CsRbPb2Bi2 (010) surface (space group Imm2, No. 44), 10.5 Å film; HSE06; calculated band gap 0.80 eV
HgO (mercury oxide) (space group P3_221, No. 154), Mn on the Hg site, 1 in 12; r2SCAN (remark: doubtful: the moment doesn't fit the electron count, so bands are partly filled on this k-mesh); net spin moment of the cell 4.661 μB; largest spin moment on one atom 3.848 μB
CaMg5As4 (space group P-3m1, No. 164); HISS; calculated smallest direct gap 2.373 eV; hole mass (harmonic mean over directions) 0.263 m_e
NaIn3 (space group Pm-3m, No. 221), neutral O interstitial defect, 32-atom cell, In-rich; BEEF-vdW (remark: doubtful: it includes the strain energy of another functional's geometry); formation energy -2.07 eV
SrGa4O7 (space group C2/c, No. 15), Ti on the Ga site (site 1 of 2), 1 in 8; mBEEF; net spin moment of the cell 0.996 μB; largest spin moment on one atom 0.867 μB
Ti4NbNi3Ge4 (space group Pm), Pd substituting for Ni (3-fold site), 1 in 6; PBEsol; density of states within about 0.4 eV of the Fermi level 0.697 states/eV per atom
HRhS2, As on the S site (4-fold site) in a sheet, 1 in 16; r2SCAN; lattice constant a 3.557 Å; lattice constant b 4.636 Å; height between the outermost atoms 6.270 Å; mean distance from the doped site to its 4 nearest neighbours 2.404 Å; change in area per atom 0.352 %
Ti2Ga5 (100) surface (space group P4/mbm, No. 127), 18.1 Å film; PBEsol+D3(BJ)+SOC; work function 3.93 eV
Bi2Sb2Se3Te3, neutral Sb-on-Te antisite (6-fold site) in a sheet, 20-atom cell; PBEsol (remark: doubtful); work function 5.19 eV
Sr2Pt3AuGa4 (space group C222, No. 21), Al on the Ga site (site 1 of 3), 1 in 12; r2SCAN+SOC; density of states within about 0.4 eV of the Fermi level 0.468 states/eV per atom
Ga5AlNP5 (space group Pm, No. 6), neutral missing P atom (site 5 of 5), 24-atom cell; r2SCAN; mean outward shift of the defect site's first shell of neighbours -0.123 Å; largest shift of a host atom 0.519 Å
SnTaNbO6 (010) surface (space group Cm, No. 8), 3.8 Å film; PBEsol; surface energy 0.48 J/m²
Ti2MnIn (space group P4/mmm, No. 123), Hg on the In site, 1 in 8; r2SCAN; substitution energy 0.24 eV
Na3GaF6 (space group R-3); r2SCAN; calculated widest gap near the Fermi level 7.121 eV; calculated gap between filled and empty levels 7.121 eV
Sc2C (discandium carbide) (space group P-3m1, No. 164), Ti on the Sc site, 1 in 18; r2SCAN; density of states within about 0.4 eV of the Fermi level 0.772 states/eV per atom
La2Pd6B (0001) surface (space group R-3m, No. 166), 20.5 Å film; PBEsol; density of states within about 0.2 eV of the Fermi level 0.355 states/eV per atom